Calculated properties

(10-11) Sn₄SbP₂ surface in #166, 3.5 Å film; optB88-vdW (remark: doubtful: it includes the strain energy of another functional's geometry); γ_surf: 0.63 J/m²